First-principles data

Ti2Sn3S4Se6 [Cm, #8], sheet, 1-layer slab
functional: HISS
remark: doubtful
ionization energy: 6.6 eV

Pd3AgSe6 [R3, #146], neutral antisite silver on the palladium sublattice (site 1 of 3), 40-atom host supercell
functional: r²SCAN
mean outward shift of the defect site's first shell of neighbours: 0.092 Å
largest shift of a host atom: 0.117 Å